{"formula": "ZB gallium monoarsenide", "case": "(Va_As + Zn_Ga) complex, spin magnetic moments of 1 and 0 μB in charge states +1 and 0, respectively, metastable in charge state 0", "xc": "DFT-r2SCAN", "remark": "one charge is never the lowest (negative U); one charge would lose its carrier to a band", "mass-weighted displacement ΔQ between the charge states (+1/0) [amu^½ Å]": 8.87, "largest displacement of an atom between the charge states (+1/0) [Å]": 0.78}
{"formula": "tetragonal strontium titanium trioxide", "sg": "I4/mcm", "case": "Co_Ti, spin magnetic moments of 1 and 2 μB in charge states 0 and -1, respectively, metastable in charge state -1", "xc": "HISS", "remark": "the spin is unsure; a lower electronic state was found; depends on the cell's size; may include a distortion of the host itself", "mass-weighted displacement ΔQ between the charge states (0/-1) [amu^½ Å]": 2.48, "largest displacement of an atom between the charge states (0/-1) [Å]": 0.24}
{"formula": "O-vacancy defect near the interface of an amorphous ZrO2 film on amorphous Al2O3", "case": "layer: amorphous ZrO2, distance from interface 1: 2.0 Å, bonded atoms: 3 Zr", "xc": "DFT-HSE06", "remark": "one site in one model; the glass itself may hold the carrier; not converged with the cell's size; this method missed its lab check; includes rebonding", "mass-weighted displacement ΔQ between the charge states (0/-1) [amu^½ Å]": 7.2}
{"formula": "InGaZnO4 (indium gallium zinc oxide)", "sg": "P2/m", "case": "(Zn_Ga + Sn_Ga) complex, cation-ordered structure, total magnetic moment 1 μB for q = +1 and 0 μB for q = 0", "xc": "HISS", "mass-weighted displacement ΔQ between the charge states (+1/0) [amu^½ Å]": 3.40, "largest displacement of an atom between the charge states (+1/0) [Å]": 0.19}
{"formula": "diamond cubic Si", "sg": "Fd-3m", "case": "Pt on Si's site next to Se on Si's site, net spin 0 μB at charge +2 and 1 μB at charge +1", "xc": "DFT-HSE06", "mass-weighted displacement ΔQ between the charge states (+2/+1) [amu^½ Å]": 1.66, "largest displacement of an atom between the charge states (+2/+1) [Å]": 0.10}
{"formula": "Mg on In's site near the interface of amorphous HfO2 on amorphous In3GaZn2O8", "case": "1.1 Å into the amorphous In3GaZn2O8 from interface 2, at a site bonded to 6 O", "xc": "DFT-HSE06", "remark": "one site in one model; a metastable level; the glass itself may hold the carrier; involves a charge at which the stack's own anions bond to each other; not converged with the cell's size; this method missed its lab check; includes rebonding", "mass-weighted displacement ΔQ between the charge states (+1/0) [amu^½ Å]": 10.4}
{"formula": "interstitial H near the interface of nitrided SiO2 on Si0.75Ge0.25(110) strained to Si", "case": "d = 0.5 Å from interface 1 into a-SiO2, bonding: 1 N (q = +1), 1 Si (q = -1)", "xc": "DFT-HSE06", "remark": "one site in one model; one charge is only metastable; this method missed its lab check; includes rebonding", "mass-weighted displacement ΔQ between the charge states (+1/-1) [amu^½ Å]": 5.5}
{"formula": "monoclinic zirconium(IV) oxide", "case": "O_i, M_tot = 0 μ_B at q = +2, M_tot = 1 μ_B at q = +1", "xc": "HISS", "remark": "one charge is never the lowest (negative U)", "mass-weighted displacement ΔQ between the charge states (+2/+1) [amu^½ Å]": 4.46, "largest displacement of an atom between the charge states (+2/+1) [Å]": 0.59}
{"formula": "H_i near SiO2 on polar-face 4H-SiC (model 3)", "case": "1.7 Å into the 4H-SiC from interface 1, the Si face, (0001), of 4H-SiC against SiO2, bonded to 1 C at charge +1, bonded to 3 Si at charge -1", "xc": "DFT-HSE06", "remark": "one site in one model; this method missed its lab check; includes rebonding", "mass-weighted displacement ΔQ between the charge states (+1/-1) [amu^½ Å]": 5.1}
{"formula": "HfSiO4", "sg": "I41/amd", "case": "Ni on Hf's site, net spin 2 μB at charge 0 and 3 μB at charge -1", "xc": "DD-r²SCAN", "mass-weighted displacement ΔQ between the charge states (0/-1) [amu^½ Å]": 7.08, "largest displacement of an atom between the charge states (0/-1) [Å]": 1.00}
{"formula": "an O vacancy near the interface of HfO2/SiO2 on Si(001)", "case": "2.8 Å into the amorphous HfO2 from interface 3, the second interface of SiO2 with HfO2, at a site bonded to 4 Hf", "xc": "DFT-HSE06", "remark": "one site in one model; the defect moves or rebonds away from this site; a lower structure may be missing; this method missed its lab check; includes rebonding", "mass-weighted displacement ΔQ between the charge states (+2/0) [amu^½ Å]": 15.9}
{"formula": "zinc blende cadmium(II) telluride", "case": "Pb_Cd, M_tot = 0 μ_B at q = +2, M_tot = 1 μ_B at q = +1", "xc": "DFT-HSE06", "mass-weighted displacement ΔQ between the charge states (+2/+1) [amu^½ Å]": 3.49, "largest displacement of an atom between the charge states (+2/+1) [Å]": 0.12}
{"formula": "alpha-quartz silicon(IV) oxide", "sg": "P3_221", "case": "(Mg_Si + F_O) complex, M_tot = 0 μ_B at q = +1, M_tot = 1 μ_B at q = 0", "xc": "DD-r²SCAN", "remark": "it has rearranged away from the named sites", "mass-weighted displacement ΔQ between the charge states (+1/0) [amu^½ Å]": 13.51, "largest displacement of an atom between the charge states (+1/0) [Å]": 1.62}
{"formula": "beta-Ga2O3", "sg": "C2/m", "case": "Br on O's site, on the O site with 3 Ga neighbours at a mean 1.91 Å, net spin 0 μB at charge +3 and 1 μB at charge +2", "xc": "HISS", "remark": "one charge is never the lowest (negative U)", "mass-weighted displacement ΔQ between the charge states (+3/+2) [amu^½ Å]": 6.08, "largest displacement of an atom between the charge states (+3/+2) [Å]": 0.70}
{"formula": "zinc blende ZnSe", "sg": "F-43m", "case": "Ti_Zn, M_tot = 0 μ_B at q = +2, M_tot = 1 μ_B at q = +1", "xc": "HISS", "mass-weighted displacement ΔQ between the charge states (+2/+1) [amu^½ Å]": 2.55, "largest displacement of an atom between the charge states (+2/+1) [Å]": 0.10}
{"formula": "interstitial H near the Al2O3/As-terminated GaAs(001) interface", "case": "within the GaAs layer, 1.0 Å from GaAs–Al2O3 interface 2 at that layer's lower (001) face, As termination, bonding to 1 As at net charge +1 and 1 As at -1", "xc": "DFT-HSE06", "remark": "one site in one model; this method missed its lab check; includes rebonding", "mass-weighted displacement ΔQ between the charge states (+1/-1) [amu^½ Å]": 19.0}
{"formula": "4H-carborundum", "case": "(Va_Si + Ti_Si) complex, Si(h) and Si(k) sites, total magnetization 2 μ_B (q = -2) and 1 μ_B (q = -3)", "xc": "DFT-r2SCAN", "mass-weighted displacement ΔQ between the charge states (-2/-3) [amu^½ Å]": 1.07, "largest displacement of an atom between the charge states (-2/-3) [Å]": 0.10}
{"formula": "wurtzite aluminium nitride", "case": "(H_i + Ti_Al) complex, spin magnetic moments of 1 and 0 μB in charge states +1 and 0, respectively, metastable in charge state 0", "xc": "DFT-r2SCAN", "remark": "one charge is never the lowest (negative U); a lower electronic state was found", "mass-weighted displacement ΔQ between the charge states (+1/0) [amu^½ Å]": 2.13, "largest displacement of an atom between the charge states (+1/0) [Å]": 0.23}
{"formula": "wurtzite GaN", "sg": "P63mc", "case": "interstitial Fe, net spin 5 μB at charge +3 and 4 μB at charge +2", "xc": "DFT-HSE06", "mass-weighted displacement ΔQ between the charge states (+3/+2) [amu^½ Å]": 1.62, "largest displacement of an atom between the charge states (+3/+2) [Å]": 0.14}
{"formula": "B1 magnesium monoxide", "case": "Pd_Mg, M_tot = 1 μ_B at q = +1, M_tot = 2 μ_B at q = 0", "xc": "DFT-HSE06", "mass-weighted displacement ΔQ between the charge states (+1/0) [amu^½ Å]": 1.43, "largest displacement of an atom between the charge states (+1/0) [Å]": 0.15}
{"formula": "interstitial H near the interface of Al2O3 on cation-terminated In0.5Ga0.5As(001)", "case": "4.4 Å into the amorphous Al2O3 from interface 1, the upper cation-terminated (001) face of In0.5Ga0.5As against Al2O3, bonded to 1 O at charge +1, bonded to 1 Al at charge -1", "xc": "DFT-HSE06", "remark": "one site in one model; one charge is only metastable; this method missed its lab check; includes rebonding", "mass-weighted displacement ΔQ between the charge states (0/-1) [amu^½ Å]": 10.7}
{"formula": "alpha-Al2O3", "sg": "R-3c", "case": "C on O's site, net spin 1 μB at charge +3 and 0 μB at charge +2", "xc": "DD-r²SCAN", "remark": "it has rearranged away from the named sites", "mass-weighted displacement ΔQ between the charge states (+3/+2) [amu^½ Å]": 1.59, "largest displacement of an atom between the charge states (+3/+2) [Å]": 0.21}
{"formula": "ordered Hf0.5Zr0.5O2", "sg": "Pc", "case": "Sb_Hf, M_tot = 1 μ_B at q = 0, M_tot = 0 μ_B at q = -1", "xc": "DD-r²SCAN", "remark": "one charge is never the lowest (negative U)", "mass-weighted displacement ΔQ between the charge states (0/-1) [amu^½ Å]": 2.29, "largest displacement of an atom between the charge states (0/-1) [Å]": 0.19}
{"formula": "cubic diindium trioxide", "case": "Au_In, In site with O coordination number 6 and average bond distance 2.18 Å, supercell moment 0 μB for charge +2, 1 μB for charge +1", "xc": "DD-r²SCAN", "remark": "one charge is never the lowest (negative U)", "mass-weighted displacement ΔQ between the charge states (+2/+1) [amu^½ Å]": 2.30, "largest displacement of an atom between the charge states (+2/+1) [Å]": 0.27}